Crystal; Symmetry; Theory; Remark; Formation energy [eV per atom]
In2ZnSc; P4/mmm, tetragonal; r2SCAN+rVV10; doubtful: it includes the strain energy of another functional's geometry; -0.4
Cd4ZnS4Te; I-4, tetragonal; rSCAN; doubtful: it includes the strain energy of another functional's geometry; -0.8
InAl3AsSb3; R3m; hybrid DFT (HSE06); -; -0.3
NiPtSi4; R-3m, rhombohedral; DFT (r2SCAN); -; -0.4